Calculations on K2Ni(CN)2 (space group I4/mmm) with DFT (r2SCAN) yield a calculated density of 2.14 g cm⁻³, an energy relative to competing phases of 135 meV atom⁻¹ and a cohesive energy Ec of 4.74 eV atom⁻¹.

Calculations on Rb4PdC16Cl6 (space group Pm) with r2SCAN+rVV10 yield a calculated density of 2.88 g cm⁻³, an energy relative to competing phases of 22 meV atom⁻¹, a cohesive energy Ec of 5.90 eV atom⁻¹ and a DOS at the Fermi level of 0.00 per eV per atom.

With DFT (r2SCAN), we obtain for PbPdF6 (space group R-3) a calculated density of 6.85 g cm⁻³, an energy relative to competing phases of -51 meV atom⁻¹ and a cohesive energy Ec of 3.47 eV atom⁻¹.

Calculations on Cs2PdPt2Se4 (space group Fmmm) with r2SCAN+rVV10 yield a calculated density of 6.99 g cm⁻³, an energy relative to competing phases of -4 meV atom⁻¹ and a cohesive energy Ec of 4.06 eV atom⁻¹.

Measurements on U3Si (I4/mcm) find a density of 15.6 g/cm³. Calculations on L12 U3Si with DFT (PBE) yield a calculated density of 15.95 g cm⁻³, an energy relative to competing phases of 23 meV atom⁻¹, a cohesive energy Ec of 6.07 eV atom⁻¹ and a DOS at the Fermi level of 2.06 per eV per atom.

Calculations on Cr3N2 (space group I4/mmm) with DFT (PBE) yield a calculated density of 6.54 g cm⁻³, an energy relative to competing phases of 95 meV atom⁻¹, a cohesive energy Ec of 4.93 eV atom⁻¹ and a DOS at the Fermi level of 0.69 per eV per atom.

With DFT (PBE), we obtain for TaIrGe (space group F-43m) a calculated density of 13.56 g cm⁻³, an energy relative to competing phases of -150 meV atom⁻¹ and a cohesive energy Ec of 7.00 eV atom⁻¹.

With DFT (r2SCAN), we obtain for MgScS2 (space group R-3m) a calculated density of 3.13 g cm⁻³, an energy relative to competing phases of 84 meV atom⁻¹, a cohesive energy Ec of 4.72 eV atom⁻¹ and a DOS at the Fermi level of 0.42 per eV per atom.

With DFT (r2SCAN), we obtain for SrTc2As2 (space group I4/mmm) a calculated density of 6.98 g cm⁻³, a cohesive energy Ec of 4.59 eV atom⁻¹ and a DOS at the Fermi level of 0.56 per eV per atom.

Calculations on Ag2PdF6 (space group P-3m1) with r2SCAN+rVV10 yield a calculated density of 6.61 g cm⁻³ and a cohesive energy Ec of 3.22 eV atom⁻¹.

With DFT (r2SCAN), we obtain for CaCu2O4 (space group Cmmm) a calculated density of 4.38 g cm⁻³ and a cohesive energy Ec of 4.47 eV atom⁻¹.

With DFT (r2SCAN), we obtain for NaSbF6 (space group R-3) a calculated density of 3.54 g cm⁻³, an energy relative to competing phases of -193 meV atom⁻¹ and a cohesive energy Ec of 3.84 eV atom⁻¹.